Calculated properties

Q: What does PET-MAD-S 1.6 (machine-learned potential) give for ScInO₃ in P6₃/mmc, No. 194?
A: The volume is 13.0 Å3/atom.